Computed values

DFT-HSE06 predicts that Rb₂SnBr₂I₂ [I4/mmm, no. 139] has a computed E_gap of 1.62 eV.
PET-OMat-S (machine-learned potential) predicts that Zr₂TiBi [Cmcm, no. 63] (-0.75% uniaxial strain along [001]) (remark: doubtful: it relaxed to a cell whose proportions differ from the given one's by over 8%) has an E(ε) − E(0) of 0.145 meV per atom and a uniaxial stress (tension positive) of -0.258 GPa.